First-principles data

crystal & symmetry & case & theory & remark & result \\
\hline
Ru₂Si & No. 62 & free-standing wire, 0.87 nm across and running along [100],, modeled as a periodic Ru₁₆Si₈ cell of 24 atoms & PBEsol on rescaled r²SCAN geometries & this method missed its lab check on elements' work functions; partly reconstructed from the ideal cut & work function 4.67 eV \\
initially bare Rh(100), after adsorbing 7.0 H per nm² & - & 1.15 nm² cell & rev-vdW-DF2//r²SCAN+rVV10 & r2SCAN+rVV10 missed its lab check on level shifts & work function 5.60 eV; change in work function from the unmodified surface 0.22 eV \\
Pd₂Al₃ & No. 164 & freestanding 1.05 nm thick membrane with (112̄0) surface orientation, made, number of atomic layers N = 5 & r2SCAN & this method missed its lab check on elements' work functions & work function 4.80 eV \\
Mo(211) + 12.4 N/nm² (adsorbed on the bare surface) & - & 0.97 nm² supercell & RPBE//r²SCAN+rVV10 & a rebuilt layer, which a real surface needn't reach; r2SCAN+rVV10 missed its lab check on level shifts; r2SCAN+rVV10's magnetism here may be an artefact & work function 4.70 eV; change in work function from the unmodified surface 0.77 eV \\